Simulation summary

* monoclinic ZrO2 (P2_1/c, No. 14), nearest-neighbor H_i–Sc_Zr pair, charge +1, spin 1/2, about C1 symmetry, nucleus: Sc with 7 O at 2.11 to 2.27 Å and 1 H at 2.28 Å, part of the defect, 2.27 Å from the atom with the most spin: PBEsol on HSE06 geometries (remark: not checked against measurements; a lower, rearranged state exists) ⁴⁵Sc quadrupolar coupling constant C_Q 9.25 MHz